Within DFT-r2SCAN, La4NS3Cl3 (space group P6_3mc) is found to have an abs(CQ) for S of 2.07 MHz, a highest ν_NQR(S) of 1.13 MHz, a principal component of the electric field gradient at the chlorine site of -1.55 ×10²¹ V/m², an EFG asymmetry parameter η at the Cl site of 0.16, an abs(CQ) for Cl of 3.05 MHz and a highest ν_NQR(Cl) of 1.53 MHz.
Within DFT-r2SCAN, Nb2V3Si (space group P63/mmc) is found to have an abs(CQ) for V of 1.13 MHz, a highest ν_NQR(V) of 0.239 MHz, a principal component of the electric field gradient at the silicon site of -2.42 ×10²¹ V/m² and an EFG asymmetry parameter η at the Si site of 0.00.
Within DFT-r2SCAN, RuMnV6 (space group Amm2) is found to have an abs(CQ) for Ru of 24.8 MHz and a highest ν_NQR(Ru) of 7.38 MHz.
In2Pd6B (space group P4/mmm) was studied in DFT-r2SCAN, where its abs(CQ) for B equals 0.273 MHz and its highest ν_NQR(B) equals 0.136 MHz.
Within DFT-r2SCAN, InAu2Sr2 (space group C2/c) is found to have an abs(CQ) for In of 35.9 MHz and a highest ν_NQR(In) of 5.56 MHz.
AlZnAg2 (space group P2/m) was studied in DFT-r2SCAN, where its abs(CQ) for Al equals 3.74 MHz and its highest ν_NQR(Al) equals 1.09 MHz.
Within DFT-r2SCAN, Zn2Cu4VTi (space group P4/mmm) is found to have an abs(CQ) for V of 1.78 MHz, a highest ν_NQR(V) of 0.370 MHz, a principal component of the electric field gradient at the copper site of 1.16 ×10²¹ V/m², an EFG asymmetry parameter η at the Cu site of 0.45, an abs(CQ) for Cu of 6.18 MHz and a highest ν_NQR(Cu) of 3.19 MHz.
NiMoO4·H2O (space group C2/c) was studied in r²SCAN+U, where its abs(CQ) for Mo equals 1.66 MHz, its highest ν_NQR(Mo) equals 0.440 MHz, its principal component of the electric field gradient at the hydrogen site equals 3.26 ×10²¹ V/m², its EFG asymmetry parameter η at the H site equals 0.09, its abs(CQ) for H equals 0.225 MHz and its highest ν_NQR(H) equals 0.174 MHz.
Cu6Ca3Si2 (space group Im-3m) was studied in DFT-r2SCAN, where its abs(CQ) for Cu equals 24.6 MHz, its highest ν_NQR(Cu) equals 12.4 MHz, its principal component of the electric field gradient at the silicon site equals -1.79 ×10²¹ V/m² and its EFG asymmetry parameter η at the Si site equals 0.00.
CaAlSn2 (space group I4/mmm) was studied in DFT-r2SCAN, where its abs(CQ) for Al equals 1.52 MHz and its highest ν_NQR(Al) equals 0.457 MHz.
Within DFT-r2SCAN, BiIrMg2 (space group P4/mmm) is found to have an abs(CQ) for Bi of 256 MHz and a highest ν_NQR(Bi) of 42.7 MHz.
InHfMg2 (space group P4/mmm) was studied in DFT-r2SCAN, where its abs(CQ) for Hf equals 244 MHz, its highest ν_NQR(Hf) equals 52.4 MHz, its principal component of the electric field gradient at the indium site equals 12.9 ×10²¹ V/m², its EFG asymmetry parameter η at the In site equals 0.00, its abs(CQ) for In equals 241 MHz and its highest ν_NQR(In) equals 40.1 MHz.
Within r²SCAN+rVV10, C13H14ClN (space group P2_1) is found to have an abs(CQ) for Cl of 4.23 MHz and a highest ν_NQR(Cl) of 2.37 MHz.
Within DFT-r2SCAN, Rh2MnK2S6 (space group C2/m) is found to have an abs(CQ) for Mn of 15.1 MHz, a highest ν_NQR(Mn) of 4.49 MHz, a principal component of the electric field gradient at the rhodium site of 1.71 ×10²¹ V/m² and an EFG asymmetry parameter η at the Rh site of 0.15.
Sn2Pt2ScLa (space group P-3m1) was studied in DFT-r2SCAN, where its abs(CQ) for Sc equals 11.4 MHz, its highest ν_NQR(Sc) equals 2.45 MHz, its principal component of the electric field gradient at the tin site equals 14.4 ×10²¹ V/m² and its EFG asymmetry parameter η at the Sn site equals 0.00.
Ga3ZnCu (space group C2/m) was studied in DFT-r2SCAN, where its abs(CQ) for Zn equals 12.4 MHz and its highest ν_NQR(Zn) equals 3.41 MHz.
Within DFT-r2SCAN, GaPt2Sc (space group I4/mmm) is found to have an abs(CQ) for Ga of 6.72 MHz and a highest ν_NQR(Ga) of 3.36 MHz.
Within r²SCAN+rVV10, Bi2ZnBa (space group P4/nmm) is found to have an abs(CQ) for Zn of 3.83 MHz and a highest ν_NQR(Zn) of 1.15 MHz.
HfMgSc2As4 (space group P2/m) was studied in DFT-r2SCAN, where its abs(CQ) for Hf equals 362 MHz and its highest ν_NQR(Hf) equals 75.5 MHz.
C4H10CuIN2 (space group C2/m) was studied in r²SCAN+rVV10, where its abs(CQ) for Cu equals 28.3 MHz, its highest ν_NQR(Cu) equals 16.1 MHz, its principal component of the electric field gradient at the iodine site equals 25.5 ×10²¹ V/m², its EFG asymmetry parameter η at the I site equals 0.38, its abs(CQ) for I equals 425 MHz and its highest ν_NQR(I) equals 124 MHz.
Within DFT-r2SCAN, AgCu2Ba (space group R-3m) is found to have an abs(CQ) for Cu of 34.5 MHz, a highest ν_NQR(Cu) of 17.3 MHz, a principal component of the electric field gradient at the silver site of 12.5 ×10²¹ V/m² and an EFG asymmetry parameter η at the Ag site of 0.00.
AlMnV2 (space group Immm) was studied in DFT-r2SCAN, where its abs(CQ) for Mn equals 29.8 MHz, its highest ν_NQR(Mn) equals 8.78 MHz, its principal component of the electric field gradient at the aluminum site equals 1.28 ×10²¹ V/m², its EFG asymmetry parameter η at the Al site equals 0.22, its abs(CQ) for Al equals 4.53 MHz and its highest ν_NQR(Al) equals 1.34 MHz.
Ga2Zn4Sr (space group Cmmm) was studied in DFT-r2SCAN, where its abs(CQ) for Ga equals 13.0 MHz and its highest ν_NQR(Ga) equals 6.56 MHz.
Within r²SCAN+U+rVV10, MnTl2LiBr5 (space group Cmc2_1) is found to have an abs(CQ) for Mn of 14.7 MHz and a highest ν_NQR(Mn) of 3.95 MHz.